DFT results

Compound & Symmetry & Case & Theory & Remark & Average bond length change upon relaxation from the ideal cut [%] & Greatest width of the nanowire between atomic centres [angstrom] \\
\hline
hexagonal tantalum mononitride & P-6m2, No. 187 & free-standing 0.99 nm diameter [10-10] nanowire, wire stoichiometry Ta$_{18}$N$_{18}$, 36 atoms in the 1D unit cell & DFT-r2SCAN & magnetic here, unlike the bulk, perhaps spuriously & -2.6 & 9.1 \\
cubic nickel disilicide & Fm-3m, No. 225 & free-standing 0.86 nm diameter [100] nanowire, wire stoichiometry Ni$_{8}$Si$_{16}$, 24 atoms in the 1D unit cell & DFT-r2SCAN & magnetic here, unlike the bulk, perhaps spuriously & -1.4 & 7.8 \\
Pt & Fm-3m & free-standing 0.74 nm diameter [110] nanowire, 8 atoms per repeat & DFT-PBEsol & - & -1.6 & 5.6 \\
tetragonal copper dialuminide & I4/mcm, No. 140 & free-standing 0.96 nm diameter [001] nanowire, wire stoichiometry Al$_{16}$Cu$_{8}$, 24 atoms in the 1D unit cell & DFT-r2SCAN & partly reconstructed from the ideal cut & -0.9 & 8.6 \\
tetragonal tungsten disilicide & I4/mmm, No. 139 & free-standing 1.65 nm diameter [110] nanowire, wire stoichiometry W$_{24}$Si$_{48}$, 72 atoms in the 1D unit cell & DFT-r2SCAN & magnetic here, unlike the bulk, perhaps spuriously & -0.6 & 15.7 \\
orthorhombic iridium monosilicide & Pnma, No. 62 & free-standing 0.44 nm diameter [100] nanowire, wire stoichiometry Ir$_{3}$Si$_{3}$, 6 atoms in the 1D unit cell & DFT-r2SCAN & partly reconstructed from the ideal cut; magnetic here, unlike the bulk, perhaps spuriously & -1.7 & 4.2 \\
orthorhombic nickel monosilicide & Pnma, No. 62 & free-standing 0.47 nm diameter [001] nanowire, wire stoichiometry Ni$_{4}$Si$_{4}$, 8 atoms in the 1D unit cell & DFT-r2SCAN & magnetic here, unlike the bulk, perhaps spuriously & -4.0 & 3.4 \\
orthorhombic Ru$_{2}$Si & Pnma, No. 62 & free-standing 0.45 nm diameter [001] nanowire, wire stoichiometry Ru$_{6}$Si$_{3}$, 9 atoms in the 1D unit cell & DFT-r2SCAN & partly reconstructed from the ideal cut; magnetic here, unlike the bulk, perhaps spuriously & -5.4 & 2.8 \\
Ir & Fm-3m & free-standing 1.22 nm diameter [111] nanowire, 55 atoms per repeat & DFT-r2SCAN & - & -1.5 & 11.0 \\
cubic nickel monoaluminide & Pm-3m, No. 221 & free-standing 1.27 nm diameter [111] nanowire, wire stoichiometry Al$_{27}$Ni$_{27}$, 54 atoms in the 1D unit cell & DFT-r2SCAN & - & -0.9 & 11.5 \\
cubic tantalum metal & Im-3m, No. 229 & free-standing 1.52 nm diameter [100] nanowire, 33 atoms per period & DFT-r2SCAN & - & -1.7 & 14.3 \\
Mo3Si & Pm-3n & free-standing 0.48 nm diameter [100] nanowire, 6 atoms per repeat, as Mo4Si2 & DFT-r2SCAN & - & -4.9 & 2.9 \\
tetragonal molybdenum disilicide & I4/mmm, No. 139 & free-standing 1.26 nm diameter [110] nanowire, wire stoichiometry Mo$_{14}$Si$_{28}$, 42 atoms in the 1D unit cell & DFT-r2SCAN & magnetic here, unlike the bulk, perhaps spuriously & -1.0 & 12.2 \\
IrAl & Pm-3m & free-standing 0.96 nm diameter [100] nanowire, 16 atoms per repeat, as Al8Ir8 & DFT-r2SCAN & - & -1.2 & 8.5 \\
RhSi & P213 & free-standing 0.59 nm diameter [110] nanowire, 14 atoms per repeat, as Rh7Si7 & DFT-r2SCAN & - & -3.0 & 5.2 \\
cubic gold & Fm-3m, No. 225 & free-standing 1.47 nm diameter [111] nanowire, 69 atoms per period & DFT-r2SCAN & - & -0.7 & 13.3 \\